{"compound": "Ca2Ni4InSi3", "space_group": "P-4m2", "method": "r2SCAN meta-GGA", "avg. Bader vol. (Ca) [Å3]": 12.8, "avg. Bader vol. (Ni) [Å3]": 16.0, "avg. Bader vol. (In) [Å3]": 18.8, "avg. Bader vol. (Si) [Å3]": 17.5}
{"compound": "Hf2Zr3Rh3", "space_group": "Immm", "method": "r2SCAN meta-GGA", "avg. Bader vol. (Hf) [Å3]": 18.3, "avg. Bader vol. (Zr) [Å3]": 14.6, "avg. Bader vol. (Rh) [Å3]": 22.9}
{"compound": "Ac2PaNpN6", "space_group": "P2_1/c", "method": "r2SCAN meta-GGA", "avg. Bader vol. (Ac) [Å3]": 22.0, "avg. Bader vol. (Pa) [Å3]": 15.9, "avg. Bader vol. (Np) [Å3]": 13.8, "avg. Bader vol. (N) [Å3]": 14.3}
{"compound": "Ca2GeO4", "space_group": "Fddd", "method": "r2SCAN meta-GGA", "avg. Bader vol. (Ca) [Å3]": 12.5, "avg. Bader vol. (Ge) [Å3]": 8.1, "avg. Bader vol. (O) [Å3]": 16.1}
{"compound": "Ba2Au4Ge3Si", "space_group": "P-4m2", "method": "r2SCAN meta-GGA", "avg. Bader vol. (Ba) [Å3]": 24.9, "avg. Bader vol. (Au) [Å3]": 24.9, "avg. Bader vol. (Ge) [Å3]": 19.1, "avg. Bader vol. (Si) [Å3]": 17.7}
{"compound": "BaCuP2O7", "space_group": "P-1", "method": "r2SCAN+U", "avg. Bader vol. (Ba) [Å3]": 23.6, "avg. Bader vol. (Cu) [Å3]": 10.3, "avg. Bader vol. (P) [Å3]": 2.8, "avg. Bader vol. (O) [Å3]": 14.7}
{"compound": "silver hexafluoroantimonate", "space_group": "Fm-3m", "method": "r2SCAN meta-GGA", "avg. Bader vol. (Ag) [Å3]": 20.4, "avg. Bader vol. (Sb) [Å3]": 8.3, "avg. Bader vol. (F) [Å3]": 16.6}
{"compound": "lacunar spinel GaV4S8", "space_group": "F-43m", "method": "r2SCAN meta-GGA", "avg. Bader vol. (Ga) [Å3]": 12.5, "avg. Bader vol. (V) [Å3]": 9.2, "avg. Bader vol. (S) [Å3]": 22.4}